First-principles data

With PBE0, we obtain for Te substituting for Se in Pb2Cd2S3Se (R-3m) (1 in 4) a calculated widest gap near the Fermi level of 1.697 eV and a calculated gap between filled and empty levels of 1.697 eV. With HSE06, we obtain for orthorhombic Ta2O5 (Pmmn) a calculated widest gap near the Fermi level of 3.789 eV and a calculated gap between filled and empty levels of 3.789 eV. In the lab, Ta2O5 (phase not stated) shows a band gap of 4.0 eV. Calculations on orthorhombic Ge3Si (Cmcm) with Hartree-Fock+SOC yield a calculated widest gap near the Fermi level of 5.807 eV and a calculated gap between filled and empty levels of 5.807 eV. With HSE06, we obtain for a neutral Y interstitial in Mg3Y2Si3N8 (Pm) (32-atom cell) (remark: doubtful) a calculated widest gap near the Fermi level of 1.008 eV.